Simulation summary

[HSE06 (partly with r2SCAN force constants) + T-matrix and Boltzmann transport] 3C-SiC [F-43m, no. 216], point defect Mg_C, q = +4, Mg relaxed into a vacancy–Mg_i-like complex, phonon–electron scattering omitted, n_def = 1 × 10^20 cm^-3 (remark: the same calculation in r2SCAN missed its lab check on dopants that give free carriers; the defect's scattering is probably a little low; from a small supercell, whose images affect the defect strongly): average phonon-defect scattering rate at 2 THz = 1.1 ns⁻¹, average phonon-defect scattering rate at 3 THz = 13 ns⁻¹, average phonon-defect scattering rate at 4 THz = 400 ns⁻¹, average phonon-defect scattering rate at 6 THz = 81 ns⁻¹, average phonon-defect scattering rate at 8 THz = 170 ns⁻¹, average phonon-defect scattering rate at 12 THz = 180 ns⁻¹